First-principles data

- tetragonal Mg$_{3}$Hg$_{2}$Se$_{5}$ (I-4m2): phonons at Γ and the response to a field (r²SCAN+rVV10) static permittivity, as AMSET was given it 11.5, polar phonon's effective energy 19 meV
- rhombohedral CdAl$_{4}$Sb$_{4}$S (R3m): phonons at Γ and the response to a field (r²SCAN+rVV10) static permittivity, as AMSET was given it 11.3, polar phonon's effective energy 30 meV
- orthorhombic SnTe (Pnma), temperature: 600, bands: hse06, carriers: electrons, doping: 19: phonons at Γ and the response to a field (r²SCAN+rVV10) static permittivity, as AMSET was given it 38.1, polar phonon's effective energy 17 meV
- ZnGeAsP (Cc), temperature: 300, bands: hse06, carriers: holes, doping: 19: phonons at Γ and the response to a field (r²SCAN) static permittivity, as AMSET was given it 13.4, polar phonon's effective energy 38 meV
- orthorhombic MgBe$_{2}$Se$_{3}$ (Cmc2$_{1}$), temperature: 900, bands: hse06, carriers: electrons, doping: 19: phonons at Γ and the response to a field (r²SCAN+rVV10) static permittivity, as AMSET was given it 7.7, polar phonon's effective energy 53 meV
- rhombohedral CdGaPS (R3m): phonons at Γ and the response to a field (r²SCAN+rVV10) static permittivity, as AMSET was given it 10.4, polar phonon's effective energy 40 meV
- tetragonal Na$_{5}$AgI$_{4}$ (I4/mmm): phonons at Γ and the response to a field (r²SCAN+rVV10) static permittivity, as AMSET was given it 9.0, polar phonon's effective energy 14 meV
- CuGaTeS (Cc), temperature: 600, bands: hse06, carriers: electrons, doping: 19: phonons at Γ and the response to a field (r²SCAN+rVV10) static permittivity, as AMSET was given it 12.1, polar phonon's effective energy 32 meV
- orthorhombic BaIn$_{2}$Sb$_{4}$ (Pnma): phonons at Γ and the response to a field (r²SCAN) static permittivity, as AMSET was given it 34.3, polar phonon's effective energy 14 meV
- warwickite-type MgGaO(BO$_{3}$): phonons at Γ and the response to a field (r²SCAN) static permittivity, as AMSET was given it 9.6, polar phonon's effective energy 71 meV
- La(CN2)Br (P21/m): phonons at Γ and the response to a field (r²SCAN) static permittivity, as AMSET was given it 14.2, polar phonon's effective energy 35 meV
- triclinic Nb$_{2}$Se$_{9}$ (P-1): phonons at Γ and the response to a field (r²SCAN+rVV10) static permittivity, as AMSET was given it 12.7, polar phonon's effective energy 12 meV
- CdZnSeS (R3m): phonons at Γ and the response to a field (r²SCAN) static permittivity, as AMSET was given it 9.9, polar phonon's effective energy 32 meV
- monoclinic Cu$_{2}$CdGeTe$_{2}$S$_{2}$ (C2): phonons at Γ and the response to a field (r²SCAN+rVV10) static permittivity, as AMSET was given it 13.8, polar phonon's effective energy 24 meV
- AlSiP (P3m1), temperature: 600, bands: hse06, carriers: electrons, doping: 19: phonons at Γ and the response to a field (r²SCAN) static permittivity, as AMSET was given it 10.4, polar phonon's effective energy 58 meV
- trigonal LiSbTeO$_{6}$ (P-31c): phonons at Γ and the response to a field (r²SCAN) static permittivity, as AMSET was given it 12.1, polar phonon's effective energy 55 meV
- 15R-ZnS (R3m): phonons at Γ and the response to a field (r²SCAN+rVV10) static permittivity, as AMSET was given it 8.3, polar phonon's effective energy 43 meV
- stannite-type Ag$_{2}$ZnSnS$_{4}$: phonons at Γ and the response to a field (r²SCAN) static permittivity, as AMSET was given it 9.8, polar phonon's effective energy 34 meV
- cubic CdIn$_{2}$S$_{4}$: phonons at Γ and the response to a field (r²SCAN+rVV10) static permittivity, as AMSET was given it 12.3, polar phonon's effective energy 37 meV
- orthorhombic RbCuHfSe$_{3}$ (Cmcm), temperature: 600, bands: hse06, carriers: electrons, doping: 19: phonons at Γ and the response to a field (r²SCAN) static permittivity, as AMSET was given it 47.7, polar phonon's effective energy 18 meV
- orthorhombic La(CN$_{2}$)F (Cmcm): phonons at Γ and the response to a field (r²SCAN) static permittivity, as AMSET was given it 14.5, polar phonon's effective energy 47 meV
- monoclinic Ag$_{2}$Ga$_{2}$TeSe$_{3}$ (C2): phonons at Γ and the response to a field (r²SCAN) static permittivity, as AMSET was given it 11.1, polar phonon's effective energy 24 meV
- tetragonal SrLa$_{2}$Te$_{4}$ (I-42d): phonons at Γ and the response to a field (r²SCAN+rVV10) static permittivity, as AMSET was given it 19.2, polar phonon's effective energy 19 meV
- monoclinic Li$_{2}$SnS$_{3}$ (C2/c): phonons at Γ and the response to a field (r²SCAN) static permittivity, as AMSET was given it 21.1, polar phonon's effective energy 42 meV